| Compound | Space group | Theory | Result |
|---|---|---|---|
| UHBr6 | P-1, #2 | r2SCAN+rVV10 | centroid of the occupied Br 4p PDOS (E_VBM = 0) -1.78 eV |
| CuAg6 | C2/m | r2SCAN | average Bader volume of Cu 13.2 Å³; average Bader volume of Ag 17.0 Å³ |